PBEsol predicts that the band of the Ge-H stretch of GeH2 bonded to two Si (the lower in wavenumber of 2 such; one mode per cell) at the reacting site before the step Cl* + H* → HCl(g) (with one atom from each of two neighbouring top atoms that aren't dimerised (GeH-Cl and GeH-H); each site atom also has an outer H) on otherwise H-terminated Si(001)-2×1 (lateral cell size 2.4 nm²) has a bond length averaged over the stretching bonds of 1.548 Å.

rev-vdW-DF2 gives the band of the antisymmetric C-H stretch of CH3 bonded to C (6 modes per cell) at the reacting site after the step O-H* + Hf(NEtMe)4 → O-Hf(NEtMe)3* + HNEtMe on α-cristobalite SiO2(101) with a single-silanol density of 4.9 nm⁻² (lateral cell size 1.6 nm²) (remark: the product may have lower forms) a bond length averaged over the stretching bonds of 1.102 Å.